DFT results

We ran DFT (PBE) on hexagonal hafnium diboride and found that its elastic constant C33 is 448.3 GPa, its elastic constant C44 is 260.2 GPa, its Poisson's ratio (Hill average) is 0.132, its longitudinal speed of sound in a polycrystal is 7.180 km/s, its transverse speed of sound in a polycrystal is 4.673 km/s and its elastic Debye temperature is 709.1 K. In the lab, it shows a Poisson's ratio of 0.12 (AlB2 type) and a Debye temperature of 499 K (calorimetric, low temperature, acoustic modes only convention, low-temperature heat capacity).

We ran DFT (PBEsol) on WMoGe2Si2 (space group P4/mmm) and found that its bulk modulus is 206 GPa.

We ran RPBE on monoclinic TiNbAl6 (space group C2/m) (-3.6% biaxial strain parallel to (100)) and found that its density of states within about 0.2 eV of the Fermi level is 0.279 states/eV per atom.

When TeMoSe6 (space group P4/mmm) is calculated with DFT (PBE), the density is 4.020 g/cm³, the mean distance to the nearest neighbour is 2.505 Å, the lattice constant a is 7.444 Å, the lattice constant c is 5.199 Å and the mean distance from the Se site to its 2 nearest neighbours is 2.621 Å.

We ran r2SCAN meta-GGA on orthorhombic potassium tetrafluoroferrate(III) (space group Cmcm) and found that its largest spin moment on one atom is 4.250 μB.

We ran DFT-LDA on Sn2ZrS5Se (space group P3m1) and found that its calculated band gap is 0.49 eV.

When cubic TiCo (space group Pm-3m) (-1.5% biaxial strain parallel to (001)) is calculated with r2SCAN meta-GGA, the lowest optical phonon at the zone centre (negative if imaginary) is 251.0 cm⁻¹.

When orthorhombic tridymite (silicon dioxide) (space group C2221) (ε_[010] = +4.5%, uniaxial) is calculated with revPBE, the hole mass (harmonic mean over directions) is 2.283 m_e.

We ran DFT (PBEsol) on orthorhombic PZO (space group Cmcm) (+2.4% axial strain along [100] at fixed cross-section) and found that its energy relative to the unstrained cell is 6.304 meV/atom and its uniaxial stress, positive in tension is 6.128 GPa.

We ran HSE06@PBE on rock-salt SrS (space group Fm-3m) and found that its calculated band gap is 3.55 eV. Measurements on SrS (Fm-3m) find a band gap of 4.3 eV (face-centred cubic).

When monoclinic Sc3Ga2AlN6 (space group Cm) (+0.8% biaxial strain parallel to (100)) is calculated with SevenNet-l3i5 (machine-learned potential), the volume is 12.7 Å³ per atom.

We ran DFT (PBEsol) on MgTiO3 (space group C2/m) (+3% biaxial strain in the (001) plane) and found that its energy relative to the unstrained cell is 14.56 meV/atom and its mean in-plane stress, positive in tension is 6.775 GPa.

We ran PBEsol+D3 on B2 KCl (space group Pm-3m) and found that its calculated band gap is 5.10 eV. Experiment gives KCl (NaCl type, Fm-3m) a band gap of 8.5 eV.

We ran DFT (PBEsol) on orthorhombic Co7Cu3 (space group Amm2) (ε_[010] = -1%, uniaxial) and found that its net magnetic moment is 1.10 μB per atom.

We ran SevenNet-0 (machine-learned potential) on orthorhombic TaNbO4 (space group Cmmm) and found that its shear modulus (Hill average) is 69.25 GPa and its Young's modulus (Hill average) is 187.6 GPa.

When tetragonal MnFeNi6 (space group P4/mmm) (+0.5% biaxial strain parallel to (100)) is calculated with DFT (PBE) (remark: doubtful), the strain normal to the (100) plane is -0.618 %.